First-principles data

According to r2SCAN with HSE06 band edges, AlGa on an Al$_2$O$_3$ substrate (remark: a learned potential made the glass; doubtful) has a barrier height Φ$_{Bp}$ of 4.60 eV.

According to r2SCAN with HSE06 band edges, CdHf on a ZrO$_2$ substrate (remark: a learned potential made the glass; doubtful) has a barrier height Φ$_{Bp}$ of 4.17 eV.

According to r2SCAN with HSE06 band edges, Au3Fe on amorphous SiO2 (remark: a learned potential made the glass; doubtful) has a barrier height Φ$_{Bp}$ of 4.36 eV.

According to r2SCAN with hybrid band edges, a La$_{0.8}$Ti$_{0.2}$O$_{1.6}$/GaN stack (remark: a learned potential made the glass) has a VBM of GaN relative to La$_{0.8}$Ti$_{0.2}$O$_{1.6}$ of 0.466 eV.

At the r2SCAN with HSE06 band edges level, Sr3Fe on amorphous Al2O3 (remark: a learned potential made the glass; doubtful) shows a barrier height Φ$_{Bp}$ of 4.98 eV.

At the r2SCAN with hybrid band edges level, a Si$_{0.7}$Ta$_{0.3}$O$_{1.84}$N$_{0.2}$/GaN stack (remark: a learned potential made the glass) shows a VBM of GaN relative to Si$_{0.7}$Ta$_{0.3}$O$_{1.84}$N$_{0.2}$ of 1.07 eV.

According to r2SCAN with hybrid band edges, a Si$_{0.5}$Ti$_{0.5}$O$_{1.71}$N$_{0.19}$/4H-SiC stack (remark: a learned potential made the glass) has a VBM of 4H-SiC relative to Si$_{0.5}$Ti$_{0.5}$O$_{1.71}$N$_{0.19}$ of 1.77 eV.

According to r2SCAN with hybrid band edges, a B$_2$Ca$_2$O$_5$/4H-SiC stack (remark: a learned potential made the glass) has a VBM of 4H-SiC relative to B$_2$Ca$_2$O$_5$ of 3.14 eV.

According to r2SCAN with HSE06 band edges, Y$_3$Hf on a ZrO$_2$ substrate (remark: a learned potential made the glass; doubtful) has a barrier height Φ$_{Bp}$ of 4.33 eV.

At the r2SCAN with HSE06 band edges level, CaCd on a ZrO$_2$ substrate (remark: a learned potential made the glass; doubtful) shows a barrier height Φ$_{Bp}$ of 4.36 eV.

According to r2SCAN with HSE06 band edges, InW on a HfSiO$_4$ substrate (remark: a learned potential made the glass; doubtful) has a barrier height Φ$_{Bp}$ of 4.49 eV.

According to r2SCAN with HSE06 band edges, AlPb on amorphous Al2O3 (remark: a learned potential made the glass; doubtful) has a barrier height Φ$_{Bp}$ of 4.63 eV.

At the r2SCAN with HSE06 band edges level, OsZr on a HfSiO$_4$ substrate (remark: a learned potential made the glass; doubtful) shows a barrier height Φ$_{Bp}$ of 4.90 eV.

At the r2SCAN with hybrid band edges level, amorphous Al0.5La0.5O0.91N0.39 on 4H-SiC (remark: a learned potential made the glass) shows a VBM of 4H-SiC relative to Al$_{0.5}$La$_{0.5}$O$_{0.91}$N$_{0.39}$ of 0.655 eV.

According to r2SCAN with HSE06 band edges, Ti$_3$Tl on a HfO$_2$ substrate (remark: a learned potential made the glass; doubtful) has a barrier height Φ$_{Bp}$ of 4.19 eV.

At the r2SCAN with hybrid band edges level, a Be$_{0.9}$In$_{0.1}$O$_{1.05}$/4H-SiC stack (remark: a learned potential made the glass) shows a VBM of 4H-SiC relative to Be$_{0.9}$In$_{0.1}$O$_{1.05}$ of 2.55 eV.

At the r2SCAN with HSE06 band edges level, Ru on a HfO$_2$ substrate (remark: a learned potential made the glass; doubtful) shows a barrier height Φ$_{Bp}$ of 3.40 eV.

According to r2SCAN with HSE06 band edges, Sc$_3$Zn on a HfO$_2$ substrate (remark: a learned potential made the glass; doubtful) has a barrier height Φ$_{Bp}$ of 4.57 eV.

At the r2SCAN with HSE06 band edges level, Al$_3$W on an Al$_2$O$_3$ substrate (remark: a learned potential made the glass; doubtful) shows a barrier height Φ$_{Bp}$ of 4.55 eV.

At the r2SCAN with HSE06 band edges level, Pt$_3$Be on a SiO$_2$ substrate (remark: a learned potential made the glass; doubtful) shows a barrier height Φ$_{Bp}$ of 4.24 eV.

At the r2SCAN with hybrid band edges level, a Si$_{0.7}$P$_{0.3}$O$_{1.84}$N$_{0.2}$/GaN stack (remark: a learned potential made the glass) shows a VBM of GaN relative to Si$_{0.7}$P$_{0.3}$O$_{1.84}$N$_{0.2}$ of 1.30 eV.

According to r2SCAN+rVV10 with HSE06 band edges, Bi$_2$Se$_3$(0001) covered by TiSi$_2$(010) [Cmcm] (remark: this method failed a lab check: a barrier's change between two metals on one substrate) has a barrier height Φ$_{Bp}$ of 1.31 eV.

According to r2SCAN with hybrid band edges, amorphous Hf2Tm2O7 on GaN (remark: a learned potential made the glass; 4f levels left out) has a VBM of GaN relative to Hf$_2$Tm$_2$O$_7$ of 1.29 eV.

According to r2SCAN with HSE06 band edges, Ni$_3$V on a ZrO$_2$ substrate (remark: a learned potential made the glass; doubtful) has a barrier height Φ$_{Bp}$ of 3.57 eV.